DFT results

* HfZrO4 (Pc), Au on Hf's site, net spin 1 μB at charge 0 and 0 μB at charge -1: HSE06 transition level above valence band (0/-1) 1.49 eV, transition level below conduction band (0/-1) 4.13 eV